DFT results

La2ScAlS6(010) surface (space group #14), top layer S, then S and La | r2SCAN meta-GGA | E_surf: 0.67 J/m^2
CaY2Se2S2(001) surface (space group #10), top layer half a plane of Ca, then Se | r2SCAN+rVV10 | E_surf: 0.68 J/m^2
K2CdSb(SH)S3(011) surface (space group #2), top layer SH, then K | r2SCAN+rVV10 | E_surf: 0.32 J/m^2
Sc4AsTe4(001) surface (space group #12), top layer Te, then Sc and Te | r2SCAN+rVV10 | E_surf: 0.44 J/m^2
C14 TaFe2(10-11) surface, top layer half a plane of Fe, then 2 Fe | r2SCAN meta-GGA | E_surf: 2.93 J/m^2
CuSiF6·4H2O(111) surface (space group #14), top layer F, then 2 H | r2SCAN+rVV10 | E_surf: 0.33 J/m^2
BaGa2O4 (barium gallate) (space group #36), (130) facet, top layer O (out of GaO), then Ga (out of GaO) and Ba | r2SCAN meta-GGA | E_surf: 1.25 J/m^2
Y4InS2(001) surface (space group #63), top layer half a plane of YIn, then Y | r2SCAN+rVV10 | E_surf: 1.33 J/m^2
ScZrIn (space group P63/mmc), (11-20) surface, ending in ScZrIn over ScZrIn | r2SCAN meta-GGA | E_surf: 1.35 J/m^2
TiV2C2(103) surface (space group #71), top layer V, then TiC2 | r2SCAN meta-GGA | E_surf: 2.28 J/m^2
TbIrSi (space group Pnma), (100) surface, ending in half a plane of Tb over Ir, Si, Si, Ir, 2 Tb and Ir | r2SCAN meta-GGA | E_surf: 1.66 J/m^2
Sc2InSe4(100) surface (space group #63), top layer Sc2InSe4, then Sc2InSe4 | r2SCAN meta-GGA | E_surf: 0.64 J/m^2
Ca3Mn2O6(101) surface (space group #139), top layer MnO, then O | r2SCAN+U | E_surf: 0.81 J/m^2
ErCu2Si2(001) surface (space group #139), top layer half a plane of Er, then Si | r2SCAN meta-GGA | E_surf: 2.00 J/m^2
Y3ZrZn4 (space group P4/mmm), (201) surface, ending in half a plane of Y over Zn, Y, Zn and Zr | r2SCAN meta-GGA | E_surf: 1.47 J/m^2
Chevrel-phase Mo3S4(11-20) surface, top layer S, then MoS | r2SCAN meta-GGA | E_surf: 0.55 J/m^2